{"formula": "Ca(PF6)2 (calcium hexafluorophosphate)", "sg": "P-4m2, #115", "xc": "r2SCAN+SOC", "spin splitting ΔE_VB [meV]": 0.00, "energy separation of the spin-split conduction bands [meV]": 0.00}
{"formula": "NiPt2 intermetallic", "sg": "I4/mmm, #139", "xc": "r2SCAN", "incompressibility [GPa]": 247}